First-principles data

We ran DFT (r2SCAN) on monoclinic In₂S [C2/m, monoclinic] (remark: doubtful: it includes the strain energy of another functional's geometry) and found that its heat of formation is -0.38 eV/atom.
We ran DFT (r2SCAN) on tetragonal Co₂PdNi₄ [I4mm, tetragonal] (remark: doubtful: it includes the strain energy of another functional's geometry) and found that its heat of formation is 0.04 eV/atom.